Calculated properties

At the DFT (PBEsol) level, TiSiC2 (P-4m2) (+1% biaxial strain in the (110) plane) shows an out-of-plane strain ε⊥ for the (110) orientation of -1.451 %.